Computed values

| crystal | space group | theory | result | experiment |
|---|---|---|---|---|
| MoBr<sub>3</sub> | Pmmn, No. 59 | r2SCAN+rVV10 | highest magnetic moment on any atom 1.44 μB; magnetization 0.21 T | - |
| Gd<sub>2</sub>FeC<sub>2</sub>Br | Amm2, No. 38 | DFT (PBE) | highest magnetic moment on any atom 6.83 μB; magnetization 0.00 T; absolute spin polarisation at the Fermi level 0.0 %; min(E<sub>non</sub>-FM) − E<sub>FM</sub> -27 meV per magnetic atom | - |
| MgCrB4 | P6/mmm | DFT (r2SCAN) | highest magnetic moment on any atom 2.27 μB; magnetization 0.00 T; absolute spin polarisation at the Fermi level 0.0 %; min(E<sub>non</sub>-FM) − E<sub>FM</sub> -87 meV per magnetic atom | - |
| A-site-ordered perovskite BiCu<sub>3</sub>Mn<sub>4</sub>O<sub>12</sub> | - | DFT (r2SCAN) | highest magnetic moment on any atom 2.73 μB; magnetization 0.60 T; absolute spin polarisation at the Fermi level 100 % | - |
| α-Fe<sub>2</sub>O<sub>3</sub> | - | PBE+U | highest magnetic moment on any atom 3.78 μB; magnetization 0.00 T; min(E<sub>non</sub>-FM) − E<sub>FM</sub> -313 meV per magnetic atom | ordered moment = 5 μB (α, corundum, for Fe), saturation magnetisation = 0.00314 T (hematite (α), approximate, weak ferromagnetism) |
| MgVO<sub>2</sub> | R-3m, No. 166 | DFT (r2SCAN) | highest magnetic moment on any atom 2.08 μB; magnetization 0.00 T; min(E<sub>non</sub>-FM) − E<sub>FM</sub> -343 meV per magnetic atom | - |
| Cr2SbAsO6 | R3 | hybrid DFT (HSE06) | highest magnetic moment on any atom 2.40 μB; magnetization 0.00 T; min(E<sub>non</sub>-FM) − E<sub>FM</sub> -71 meV per magnetic atom | - |
| BeCr<sub>2</sub>Se<sub>4</sub> | Fd-3m, No. 227 | DFT (r2SCAN) | highest magnetic moment on any atom 2.85 μB; magnetization 0.00 T; min(E<sub>non</sub>-FM) − E<sub>FM</sub> -6 meV per magnetic atom | - |
| Li3CaMnN3 | R-3 | DFT (r2SCAN) | highest magnetic moment on any atom 1.62 μB; magnetization 0.00 T; min(E<sub>non</sub>-FM) − E<sub>FM</sub> -93 meV per magnetic atom | - |
| LiFe<sub>5</sub>O<sub>8</sub> | R3m, No. 160 | r2SCAN+U | highest magnetic moment on any atom 3.96 μB; magnetization 0.79 T; min(E<sub>non</sub>-FM) − E<sub>FM</sub> -197 meV per magnetic atom | LiFe5O8 (P4332): saturation magnetisation = 0.39 T (saturation) |
| Pa<sub>2</sub>TiO<sub>6</sub> | C2/c, No. 15 | DFT (r2SCAN) | highest magnetic moment on any atom 0.54 μB; magnetization 0.21 T; absolute spin polarisation at the Fermi level 100 % | - |
| ilmenite-type MnSnO<sub>3</sub> | - | DFT (r2SCAN) | highest magnetic moment on any atom 4.15 μB; magnetization 0.00 T; min(E<sub>non</sub>-FM) − E<sub>FM</sub> -20 meV per magnetic atom | - |
| Fe<sub>4</sub>IrP | P-3m1, No. 164 | DFT (r2SCAN) | highest magnetic moment on any atom 2.94 μB; magnetization 1.78 T; absolute spin polarisation at the Fermi level 5 %; min(E<sub>non</sub>-FM) − E<sub>FM</sub> 79.2 meV per magnetic atom | - |
| Mn<sub>5</sub>Be<sub>4</sub>Ga<sub>3</sub> | P4/mmm, No. 123 | r2SCAN+rVV10 | highest magnetic moment on any atom 3.04 μB; magnetization 0.25 T; absolute spin polarisation at the Fermi level 17 %; min(E<sub>non</sub>-FM) − E<sub>FM</sub> -39 meV per magnetic atom | - |
| FeCrWO<sub>6</sub> | Cmmm, No. 65 | DFT (PBE) | highest magnetic moment on any atom 3.58 μB; magnetization 0.00 T; min(E<sub>non</sub>-FM) − E<sub>FM</sub> -143 meV per magnetic atom | - |
| Tl2CrF6 | P-3m1 | DFT (r2SCAN) | highest magnetic moment on any atom 1.62 μB; magnetization 0.00 T; min(E<sub>non</sub>-FM) − E<sub>FM</sub> 0.0 meV per magnetic atom | - |